compound  space group  system  method  remark  result
clean Ru(0001) surface  -  reaction Hf(NMe2)4 → Hf(NMe2)4* (between the inhibitors; Hf(NMe2)4 = tetrakis(dimethylamido)hafnium) at a full inhibitor layer of 1,2,4-triazole (bound by triazole → C2H3N3*; 3.8 per nm²), less one molecule per cell,, 1.57 nm² cell  optB88-vdW//r2SCAN+rVV10  not checked against measurements; the inhibitors move aside, over an unknown barrier; the top may be a constrained point on the way into the layer  transition-state energy relative to the separated reactants -0.83 eV; reaction barrier from the adsorbed state 0.32 eV
Si52N56H16 model of Si-rich a-SiN:H with 13% hydrogen content  -  reaction Si-Si + H2O → Si-OH + H-Si of one molecule with one Si-Si bond, at one 2.5 Å bond picked as typical, with the attacked Si bonded to 3 N and 1 Si, and the leaving Si to 3 N and 1 Si at angles of 81°, 109° and 133° to the bond, with the molecule beside it, before it reacts  r2SCAN+rVV10  the glass is a bond-switching model  r(Si_attacked···Si_leaving) 2.50 Å; distance between the attacked Si and the O of the molecule 3.97 Å; O–H distance (O from the molecule, H the transferred atom) 0.98 Å; r(leaving Si···transferred H) 2.85 Å
Al,Ta-codoped polar orthorhombic ZrO2 (Pca2₁) with 3.12% Al and 3.12% Ta on the cation sites  -  stress-free, one quasi-random Zr30AlTaO64 cell, lowest unconstrained path found for polarization reversal in 32 formula units  HSE06 on r2SCAN+rVV10 geometries  not checked against measurements  ferroelectric switching energy barrier 21.2 meV per formula unit
a-InGaZnO (In:Ga:Zn = 2:1:1)  -  In atom (bonded to 5 O; 3.20 Å from the defect) at interstitial H (charge +1; as a hydroxyl; nearest metals Zn at 2.6 Å, In at 2.6 Å, In at 2.6 Å, Zn at 3.0 Å and Ga at 3.0 Å)  HSE06 on r2SCAN geometries  such values missed their lab check, which had only other elements; a learned potential made the glass  ¹¹⁵In nuclear quadrupole coupling constant (C_Q) -332 MHz
gas-phase dissociative electron attachment e⁻ + Ru(allyl)(CO)3 → Ru(CO)3 + allyl⁻  -  -  B2GP-PLYP-D3(BJ)//ωB97X-D3(BJ)  not checked against measurements  0 K thermochemical threshold energy 2.20 eV
gaseous Ni(CO)2(SMe2)  -  name: dicarbonyl(dimethyl sulfide)nickel  ωB97M-V//ωB97X-D3(BJ)  not checked against measurements; the double hybrid and the other functionals disagree; more diffuse functions might bind the anion more  adiabatic electron affinity (AEA) 0.06 eV; anion vertical detachment energy 0.19 eV
ScAl7N8  Cm  Hf_Sc center, an ordered alloy  DD-RSH-CAM  -  shortest Hf–N separation, defect charge +1 2.01 Å; hafnium displacement from the lattice site in the +1 charge state 0.01 Å; shortest Hf–N separation, defect charge 0 2.02 Å; hafnium displacement from the lattice site in the 0 charge state 0.12 Å; shortest Hf–N separation, defect charge -1 2.02 Å; hafnium displacement from the lattice site in the -1 charge state 0.19 Å
Ba2Cu3P4  Ibam  r2SCAN structure, axes c < a < b  r2SCAN+SOC + Boltzmann transport with a constant mean free path  the same calculation in r2SCAN missed its lab check  low-field Hall coefficient R0 for H ∥ a at T = 295 K 8.99 ×10⁻¹⁰ m³/C; ordinary Hall effect (OHE) coefficient in a weak b-axis magnetic field at 295 K (negative for electrons) 9.32 ×10⁻¹⁰ m³/C; normal Hall coefficient at 295 K in a weak magnetic field parallel to c (negative for n-type conduction) 11.1 ×10⁻¹⁰ m³/C; orientationally averaged weak-field ordinary Hall coefficient at 295 K 9.80 ×10⁻¹⁰ m³/C
zinc monoxide  -  Ru_Zn center, charge +1, spin 5/2, about C3v symmetry  r2SCAN on HSE06 geometries  -  total spin population on the O atoms 1.21 electrons; total spin population on the Ru atoms 3.67 electrons; total spin population on the Zn atoms 0.12 electrons
cyclo[CH(CH2CH3)CH2CH2CH2CH2]* → cyclo[C(CH2CH3)CH2CH2CH2CH2]* + H* on Ni(111)  -  -  r2SCAN+rVV10//rev-vdW-DF2  not checked against measurements  ΔE_rxn (species adsorbed separately) 0.50 eV
F-covered diamond(100) at 11.9 F atoms/nm², starting from the clean (2×1) symmetric-dimer surface  -  1.01 nm² cell  r2SCAN+rVV10  r2SCAN+rVV10's magnetism here may be an artefact  broken backbonds per supercell 0.0
the hcp Ru(0001) / 4 atomic planes of W2N (fcc metal with ordered N in half of its octahedral holes)(001) / hcp Ru(0001) junction  -  listed from the bottom up, matched at 15:5:15 surface cells, strained by up to 2.4%, each crystal's close-packed rows turned from the last one's by 4° then 4°  DFT (PBEsol)  the same calculation in r2SCAN missed its lab check; an idealized interface; a layer is distorted or partly rebuilt; a lower structure may exist  Wad between the W2N and the upper Ru 4.51 J m⁻²